Computed values

tetragonal TaVO4 [I4_1md, no. 109] / r²SCAN (remark: without scattering by spins) / lattice thermal conductivity along a at 300 K by the Boltzmann equation in r2SCAN: 11.12 W/(m K) / lattice thermal conductivity along b at 300 K by the Boltzmann equation in r2SCAN: 11.12 W/(m K) / lattice thermal conductivity along c at 300 K by the Boltzmann equation in r2SCAN: 10.62 W/(m K) / mean lattice thermal conductivity with one isotope of each element at 300 K by the Boltzmann equation in r2SCAN: 10.96 W/(m K) / lattice thermal conductivity in its best direction at 300 K by the Boltzmann equation in r2SCAN: 11.12 W/(m K)
BaPd4Sn2 [I4/mcm], (310) surface / r²SCAN / work function: 3.7 eV